Computed values

| formula | space group | functional | remark | energy of mixing ΔE_mix (reference states: Ga2AlSbAs2 and In2AlSbAs2, both in space group P3m1) [meV atom⁻¹] |
|---|---|---|---|---|
| In4Ga2Al3Sb3As6 | Cm, monoclinic | r2SCAN | doubtful: it includes the strain energy of another functional's geometry | 3.235 |